Simulation summary

formula, symmetry, case, method, result
Cu2Y2Ge3, "Cmcm, No. 63", -, r2SCAN meta-GGA, modulus of rigidity 68 GPa; elastic modulus 167 GPa
Mg3InB2, P3m1, -, r2SCAN meta-GGA, computed VBM–CBM gap 0.00 eV
BiAl2InSb2, "Imm2, No. 44", -, r2SCAN+rVV10, ΔHf -0.14 eV/atom
Rb3Zn4As4I, P4/mmm, (001) surface, r2SCAN meta-GGA, work function φ 6.15 eV
ZnNiAs, "F-43m, No. 216", -, r2SCAN meta-GGA, incompressibility 115 GPa
CuW2N3, P-6m2, -, r2SCAN meta-GGA, ΔHf -0.41 eV/atom
Bi2TeS2, "R-3m, No. 166", (0001) facet, r2SCAN meta-GGA, valence band maximum below the vacuum level 6.40 eV
RhGa2ScO6, "P-3m1, No. 164", -, G0W0 from r2SCAN (with r2SCAN's spin-orbit coupling added), computed minimum direct band gap (G0W0+SOC) 3.20 eV; smallest vertical gap minus band gap by single-shot GW including spin-orbit effects 0.09 eV
Mg2SeS, "R3m, No. 160", -, r2SCAN meta-GGA, ε∞ (r2SCAN) 4.01
sodium hexafluoroaluminate (Na3AlF6), "R3, No. 146", (10-17) facet, r2SCAN meta-GGA, surface formation energy 0.57 J/m^2
Co5Ta2Hf3Li3Ge5, "C2, No. 5", -, r2SCAN+rVV10, ΔHf -0.48 eV/atom
Ti4CN3, R-3m, -, "r2SCAN, from the optical spectrum", plasma frequency of the Drude term 6.32 eV